DFT results

Crystal & Space group & Case & Functional & Remark & Result & experimental value \\
\hline
MgZn$_7$O$_8$ & #156 & O-site N ($\mathrm{N_{O}}$), on the 1b lattice site, (x, y, z) = (1/3, 2/3, 0.88) & r2SCAN with HSE06 band edges & further charges may be stable & zero-phonon line energy E$_{ZPL}$ for capture of a hole by the defect with charge -1 1.72 eV; lattice relaxation energy for hole capture by the -1 charge state 0.45 eV; average phonon energy ⟨ħω⟩ for hole trapping at a defect of charge -1 46 meV; lower-bound estimate of the Huang–Rhys parameter S for hole trapping in charge state -1 9.9; classical barrier height E$_b$ for nonradiative h⁺ capture at q = -1 0.88 eV; emission maximum assuming radiative hole capture by a center of charge -1 1.26 eV & - \\
ScAlTeO6 & P-31c & Al vacancy & r2SCAN with HSE06 band edges & further charges may be stable & luminescence band width at 300 K for capture of an electron by the defect with charge -2 0.72 eV & - \\
Cd$_4$BeSe$_5$ & #82 & Cd vacancy ($\mathrm{V_{Cd}}$) & HSE & further charges may be stable & (+2/0) thermodynamic transition level above the valence band edge 0.45 eV; (+2/0) thermodynamic transition level below the conduction band edge 1.52 eV; (0/−2) thermodynamic transition level above the valence band edge 0.86 eV; (0/−2) thermodynamic transition level below the conduction band edge 1.12 eV & - \\
hafnium trisulfide(10$\bar{1}$) & #11 & S-terminated, with 2 S beneath & r2SCAN+rVV10 & - & surface energy per unit area 0.41 J m⁻² & - \\
CaMgP2O7 & P-1 & O vacancy, site 2i at 0.37 0.1 0.66 & r2SCAN with HSE06 band edges & further charges may be stable & (+2/0) thermodynamic transition level above the valence band edge 2.78 eV; (+2/0) thermodynamic transition level below the conduction band edge 4.43 eV & - \\
AgGaTe2 & I-42d & Pm on Ag's site & r2SCAN+rVV10 with HSE06 band edges & further charges may be stable; 4f levels left out & (+2/0) thermodynamic transition level above the valence band edge 0.67 eV; (+2/0) thermodynamic transition level below the conduction band edge 0.57 eV & - \\
Tl$_2$Fe$_3$S$_4$(110) & #72 & Tl-terminated, with 2 S beneath, from the bulk band edges & r²SCAN & - & electron affinity 3.86 eV & - \\
cuspidine (Ca$_4$Si$_2$O$_7$F$_2$) & - & Ca-site Mn ($\mathrm{Mn_{Ca}}$), on the 4e position, fractional coordinates 0.03, 0.08, 0.32 & DD-RSH-CAM & further charges may be stable & (+3/+1) thermodynamic transition level above the valence band edge 0.81 eV; (+3/+1) thermodynamic transition level below the conduction band edge 8.11 eV; (+1/0) thermodynamic transition level above the valence band edge 2.90 eV; (+1/0) thermodynamic transition level below the conduction band edge 6.01 eV & - \\
TlHgGaF$_6$ & #149 & Tl antisite on the Hg site ($\mathrm{Tl_{Hg}}$), optimal growth conditions for forming the defect & r2SCAN with HSE06 band edges & - & formation energy (charge +1, Fermi level at VBM) -1.28 eV; formation energy (charge 0, Fermi level at VBM) 0.73 eV; formation energy (charge -1, Fermi level at VBM) 2.25 eV & - \\
AgIn$_{0.25}$As$_{0.75}$Se$_2$ & #166 & random substitutional alloy & r²SCAN & The cell didn't keep the structure that is given, since it was strained by 4%, so its values are those of a distorted form & formation enthalpy -0.21 eV per atom & - \\
Sc$_2$Mg$_2$Ag(101) & #139 & Mg-terminated, with Ag beneath and, on the other side, Sc-terminated, with Sc beneath & r²SCAN & - & surface energy averaged over both terminations 1.27 J m⁻²; azimuthally averaged mean surface stress (tensile > 0) 1.2 N/m & - \\
RhSbS & #198 & - & r²SCAN & - & E above hull 0.0 meV atom⁻¹; cohesive energy E$_c$ 4.32 eV per atom; ρ 7.63 g/cm³; formation energy per atom including spin-orbit coupling -0.672 eV per atom & density 7.79 g/cm³ (pyrite type, 298 K, ordered, X-ray density) \\
GdZnGa & P63/mmc & (10-12) surface, ending in ZnGa over 2 Gd & r²SCAN & - & magnetic moment within the atomic spheres of the uppermost Gd atoms 7.15 μ_B & - \\
Sc$_4$In$_2$O$_9$ & #165 & Sc-site Mg ($\mathrm{Mg_{Sc}}$), crystallographic site 4d, x/a = 1/3, y/b = 2/3, z/c = 0.31 & r2SCAN with HSE06 band edges & further charges may be stable & no-phonon line energy for electron trapping by the defect in charge state 0 4.49 eV; reorganization energy for electron capture by the q = 0 defect 1.12 eV; average phonon energy for electron capture in charge state 0 55 meV; lower limit of the Huang-Rhys parameter for electron capture at q = 0 20.2; configuration-coordinate crossing-point barrier for electron capture by the 0 charge state 2.53 eV; photoluminescence peak energy for radiative recombination of a conduction-band electron with the defect in charge state 0 3.37 eV & - \\
NaLuS2 & R-3m & self-trapped hole & r²SCAN & no self-trapped carrier was found & E$_{ST}$ 0.00 eV & - \\
VSbO$_5$(110) & #15 & terminated by O (out of VO), with V (out of VO) and O beneath, from the bulk band edges & HSE & - & ionization potential (IP) 10.72 eV & - \\